compound & symmetry & system & method & remark & result & lab value \\
\hline
L11 PtCu & R-3m & - & DFT-LDA & - & in-plane ρ$_0$ × λ (⊥ c) 6.547 10⁻¹⁶ Ω m²; ρλ along the c-axis 14.22 10⁻¹⁶ Ω m² & - \\
PbGe2Te2Se & P1 & - & DFT-LDA & doubtful: it includes the strain energy of another functional's geometry & E$_{form}$ -0.20 eV/atom & - \\
SnGe$_7$ (tin germanide) & R3 & biaxial ε$_∥$ = +1.2%, (0001) plane & DFT (PBEsol) & - & mean density of states in a window of roughly ±0.2 eV centred on E$_F$ 0.271 states/eV per atom & - \\
TiSn2Se6 & R-3 & -1.5% biaxial strain in the (0001) plane & vdW-DF2 & - & mean density of states in a window of roughly ±0.2 eV centred on E$_F$ 0.616 states/eV per atom; energy relative to the unstrained structure 2.480 meV/atom; average in-plane stress (σ$_{xx}$ + σ$_{yy}$)/2 (tensile > 0) -1.021 GPa & - \\
Pb$_2$Cd$_3$S$_4$Se & Imm2 & biaxial ε$_∥$ = -0.75%, (001) plane & rev-vdW-DF2 & - & electron effective mass m* 1.18 mₑ & - \\
Sb$_2$SSeI$_2$ & P2$_1$/m & uniaxial ε_[001] = -2.4%, ε$_⊥$ = 0 & PBE+D3(BJ) & - & electron effective mass m* 0.37 mₑ & - \\
ε-InSe & P-6m2 & +3% biaxial strain in the (0001) plane & PBE+D3(BJ) & - & energy relative to the unstrained structure 10.29 meV/atom; average in-plane stress (σ$_{xx}$ + σ$_{yy}$)/2 (tensile > 0) 1.931 GPa & - \\
HgIn$_2$Te$_4$ (mercury indium telluride) & I$\bar{4}$ & - & LDA (VWN) & - & computed minimum vertical band gap 0.460 eV & band gap = 0.86 eV (defect chalcopyrite, 298 K, structure assignment uncertain) \\
HfGeO$_4$ (hafnium germanate) & P$\bar{4}$m2 & - & DFT (PBE) & - & elastic modulus C$_{11}$ 239.5 GPa; elastic modulus C$_{12}$ 248.7 GPa; elastic modulus C$_{13}$ 69.95 GPa; elastic modulus C$_{33}$ 178.5 GPa; elastic modulus C$_{44}$ -98.29 GPa & - \\
h-boron nitride & - & uniaxially strained by +1.5% along [1$\bar{1}$00] & GW (G0W0 from PBE) & - & computed band gap E$_g$ 5.00 eV & unstrained BN (hexagonal (h-BN), P63/mmc): band gap = 5.8 eV (reflection) \\
PbSi3C2Ge2 & Cm & - & MACE-MPA-0 (machine-learned potential) & - & lowest zone-centre optic mode frequency (negative when imaginary) 41.04 cm⁻¹ & - \\
Sr$_2$MgMoO$_6$ (strontium magnesium molybdate) & I4/m & - & DFT (PBEsol) & - & E$_{form}$ -2.77 eV/atom & - \\